- tetragonal Pd15Zn4Sb (P4/mmm): r2SCAN palladium 4d density of states at the Fermi energy per eV per palladium atom 0.94, zinc 3d density of states at the Fermi energy per eV per zinc atom 0.016, antimony 5s density of states at the Fermi energy per eV per antimony atom 0.049, antimony 5p density of states at the Fermi energy per eV per antimony atom 0.30